First-principles data

PBE predicts that Hf4AgZnAl2Ga4 [P-1] (remark: doubtful: it includes the strain energy of another functional's geometry) has an energy of mixing from Hf4AgZnAl6 and Hf4AgZnGa6 in the C2/m structure of -11.07 meV/atom.
PW91 gives Ag1 Al4 Ga2 Hf4 Zn1 [P-1] (remark: doubtful: it includes the strain energy of another functional's geometry) an energy of mixing from Hf4AgZnAl6 and Hf4AgZnGa6 in the C2/m structure of -11.05 meV/atom.